First-principles data

Within r²SCAN+rVV10//rev-vdW-DF2, Mo(C6H6)2 on Si-terminated tetragonal MoSi2(112) with 19.4 preadsorbed Mo atoms per nm² (lateral cell area: 1.65 nm²) (remark: the same calculation in rev-vdW-DF2 missed its lab check on clean surfaces; the surface itself rearranges; an adsorbed state may be short-lived; it binds differently on the clean surface) is found to have a coverage-induced change in adsorption energy from the clean surface (positive if weaker) of -6.09 eV.

MoOCl3 on Mo(110) with 10.7 preadsorbed NH per nm² (lateral cell area: 1.12 nm²) was studied in RPBE//rev-vdW-DF2 (remark: the same calculation in rev-vdW-DF2 missed its lab check on clean surfaces; the layer rearranges into a higher form than its reference, and a lower one may exist; it may split as it lands; an adsorbed state may be short-lived), where its coverage-induced change in adsorption energy from the clean surface (positive if weaker) equals 2.72 eV.

SiCl4 on Co/Si-terminated CoSi(100) with preadsorbed acac (2.6 nm⁻²) (1.56 nm² cell, acac: acetylacetonate) was studied in r²SCAN+rVV10//rev-vdW-DF2 (remark: the same calculation in rev-vdW-DF2 missed its lab check on clean surfaces; the slab's lower magnetic state isn't used; the clean surface's cell may differ in width; it binds differently on the clean surface), where its coverage-induced change in adsorption energy from the clean surface (positive if weaker) equals 0.29 eV.

atomic N on Ir (111) pre-dosed with MeCp at 1.9 nm⁻² (lateral cell area: 1.61 nm²) was studied in r²SCAN+rVV10//rev-vdW-DF2 (remark: the same calculation in rev-vdW-DF2 missed its lab check on clean surfaces; the clean surface's cell may differ in width), where its coverage-induced change in adsorption energy from the clean surface (positive if weaker) equals 0.09 eV.